GdLaN6H12 in R3 by the learned potential PET-OMATPES, at its own relaxed structure and not DFT's => volume after relaxation with a machine learning potential 10.66 A^3/atom, MLFF-predicted E_form after MLFF relaxation -0.637 eV per atom, formation energy with respect to competing phases, with relaxations and energies from the same ML interatomic potential -37 meV atom⁻¹